rev-vdW-DF2//r²SCAN+rVV10 run on H-terminated Si(100)-(2×1), one H per dimer atom, etch step (*Si)2SiCl2 → the surface without it + SiCl2(g) (SiCl2 leaving; once the site has reacted with 1 HCl), 1.18 nm^2 surface supercell (remark: r2SCAN+rVV10 missed its lab check on barriers; a spin crossing wasn't calculated; its electronic state is in doubt; the saddle may be that of another motion) finished: activation barrier = 2.61 eV, reverse barrier height referenced to the adsorbed products = 0.03 eV
RPBE//rev-vdW-DF2 run on reaction Al(CH3)3* → Al(CH3)2* + CH3* on Al/Ni-terminated NiAl(110) precovered with 1.8 (Cp) per nm², cell cross-section 1.64 nm^2 finished: energy barrier for the surface reaction from the adsorbed initial state = 0.57 eV, TS energy vs. gas-phase reactant = 0.47 eV
r²SCAN+rVV10 run on a free-standing (-101) film of 7 cation layers cut from monoclinic (P21/c) ZrO2, bare (remark: this method missed its lab check) finished: percentage change from bulk in the separation of cation layers 1 and 2 (labelled from the surface inwards, mean of upper and lower faces) = -12.1 %, percentage change from bulk in the separation of cation layers 2 and 3 (labelled from the surface inwards, mean of upper and lower faces) = -7.2 %, percentage change from bulk in the separation of cation layers 3 and 4 (labelled from the surface inwards, mean of upper and lower faces) = -0.4 %
r²SCAN+rVV10 run on one Ta atom on free-standing monolayer 1H-MoS2 with a vacancy of one Mo and three of its S neighbours (cut from the upper face), where it lands from above (remark: this method missed its lab check) finished: z coordinate relative to the sheet's mid-plane = -0.18 angstrom